Calculated properties

[r2SCAN] AuBGe30Ni26Pt5Sn [Pm]: shear modulus = 64 GPa, Young's modulus E = 169 GPa
[r2SCAN] B4C2LaPa [R-3m]: shear modulus = 122 GPa, Young's modulus E = 295 GPa